DFT results

| formula | system | functional | remark | mean length of the Ge atom's bonds to the host (in an adatom's place) [Å] | ⟨d(Ge–host)⟩ for Ge in atomic layer 2 [Å] | average Ge–host bond length in the fourth layer [Å] | mean Ge-host bond distance (Ge in the 6th atomic layer) [Å] |
|---|---|---|---|---|---|---|---|
| clean GaN(000-1)-2×2 with Ga adatoms | neutral Ge atom on Ga's site, 1.05 nm² cell | r²SCAN+rVV10 | the polar slab has an unscreened field; the reference has a trapped carrier, so it depends on that one's depth | 2.35 | 1.86 | 1.89 | 1.88 |